DFT results

Formula, Symmetry, Case, Functional, Result, observed
AuCuAgS2, P4/mmm, 1 + 1 superlattice, MS0, E_f 0.05 eV atom⁻¹, -
NiAs-type palladium monotelluride, -, -, LDA, N(E) within ~0.4 eV of E_F 0.533 states/eV per atom, -
gamma-molybdenum monocarbide, P-6m2, -, HSE06, calculated energy band gap 0.00 eV, "MoC (NaCl type, Fm-3m): band gap 0 eV (a metal, no gap)"
F2MnO, P4/mmm, -, SCAN+rVV10, magnetization M 0.75 μ_B/atom, -